Calculated properties

ScGaAlN3 (space group P3m1) by GW (G0W0@PBE) -> calculated smallest direct gap 3.250 eV
cubic perovskite calcium titanate by r2SCAN -> calculated smallest direct gap 2.819 eV; vs measured: CaTiO3 (orthorhombic perovskite, Pnma): smallest direct gap = 3.5 eV (Gamma-Gamma, approximate)